First-principles data

VMoSi4 (space group C2/m) (on the lattice of TaMoSi4) was studied in DFT-HSE06, where its computed electronic band gap equals 0.00 eV.

Within BLYP, ordered MoAs0.5P0.5 (space group No. 44) is found to have a density of states within about 0.2 eV of the Fermi energy of 0.766 states/eV per atom and a mean Fermi velocity ⟨vF⟩ of 3.038 10⁵ m/s.

ordered Sn0.25Ge0.125Si0.625 (space group No. 156) (+0.8% biaxial strain in the (0001) plane) was studied in GFN1-xTB (tight binding), where its strain energy equals 1.114 meV atom⁻¹ and its ⟨σ∥⟩ (tension positive) equals 0.961 GPa.

Within DFT-PBEsol, Sr2MgS3 (space group P-3m1) is found to have an elastic constant C13 of 39.41 GPa, an elastic constant C33 of 103.4 GPa, an elastic constant C44 of 41.56 GPa, a ν_VRH of 0.262, a polycrystalline longitudinal sound velocity of 5.451 km/s and a transverse elastic wave velocity in the polycrystal of 3.095 km/s.

Within DFT-HSE06, NbAl5 (space group R-3c) is found to have a density of states within about 0.4 eV of the Fermi energy of 0.210 states/eV per atom.

Zn2InNi2Ca (space group No. 164) was studied in MACE-MPA-0 (machine-learned potential), where its bulk modulus equals 65 GPa.

Rh2BaSb2 (space group No. 139) was studied in DFT-PBEsol, where its heat of formation equals -0.67 eV/atom.

HfPb6O8 (space group No. 225) was studied in DFT-HSE06, where its minimum optical phonon frequency ω_min at the Γ point (imaginary modes negative) equals -241.3 1/cm.